First-principles data

Calculations on TiV2Ir [F-43m] with r2SCAN+D3(BJ)-ATM+SOC yield a theoretical energy gap of 0.00 eV.
Calculations on the (010) Ca3In3Sn2 surface [Cmcm] (11.6 Å thick layer) with HISS yield a theoretical energy gap of 0.00 eV.
With HISS, we obtain for the (100) In2Ga3P4As surface [Imm2] (8.0 Å thick layer) a theoretical energy gap of 1.97 eV.
Calculations on TaVPd10 [C2/m] with PBEsol+DMFT yield a theoretical energy gap of 0.00 eV.
With DFT-PBEsol, we obtain for the (110) Co3Ni2Al5 surface [P4/mmm] (8.0 Å thick layer) a theoretical energy gap of 0.00 eV.
With DFT-HSE06, we obtain for the (110) surface of Ge2Si [Cmc21] (11.8 Å film, hydrogen-capped) a theoretical energy gap of 1.61 eV.
With DFT-PBEsol, we obtain for Fe12Ga3Ge [Imm2] a theoretical energy gap of 0.00 eV.
With DFT-HSE06, we obtain for Pd2Au4In3 [C2/c] a theoretical energy gap of 0.00 eV.
Calculations on the (110) TaPt2 surface [I4/mmm] (11.9 Å thick layer) with r2SCAN+SOC yield a theoretical energy gap of 0.00 eV.
Calculations on an isolated sheet of PbSnS2 [P2_1/c] (3-layer stack) with DFT-HSE06 yield a theoretical energy gap of 1.73 eV. In the lab, bulk PbSnS2 (Pnma) shows an optical gap of 1.05 eV.
With optB88-vdW, we obtain for SrZn [Pnma] a theoretical energy gap of 0.00 eV.
Calculations on the (001) Cs4RuO4 surface [I4/m] (5.9 Å thick layer) with HSEsol (remark: not the ground state) yield a theoretical energy gap of 2.02 eV.
With DFT (LDA), we obtain for the (001) Tl2HgBr4 surface [C2/m] (14.8 Å thick layer) a theoretical energy gap of 2.09 eV.
Calculations on the (100) surface of Sc5GeSe5 [C2/m] (11.4 Å film) with DFT-HSE06 yield a theoretical energy gap of 0.00 eV.
With MS-PBEl, we obtain for Ti4Co2Al5 [P2/m] a theoretical energy gap of 0.00 eV.
With DFT-HSE06, we obtain for the (100) Sr5Se4Te surface [I4/m] (14.9 Å thick layer) a theoretical energy gap of 2.86 eV.